Formula	System	Method	net spin within the atom's Voronoi cell [electrons]
diamond cubic Si	Pd_Si, charge +1, spin 1/2, about C3v symmetry, nucleus: Si with 4 Si at 2.35 to 2.36 Å, 3.76 Å from the atom with the most spin, mean of 3 alike	PBEsol on HSE06 geometries	0.031